We ran ωB97M(2) with measured sublimation enthalpies and rev-vdW-DF2's formation energy of the solid on the reaction WCl5(g) + 9/2 SiH2I2(g) → WSi2(s) + 5/2 SiCl2(g) + 9 HI(g) (remark: the same calculation in ωB97M-V missed its lab check) and found that its reaction enthalpy at 298 K is 4.70 eV.